First-principles data

Cu2 O3 (Ia-3)
functional: r2SCAN meta-GGA
mean phonon frequency (Cu): 237 cm-1
mean phonon frequency (O): 410 cm-1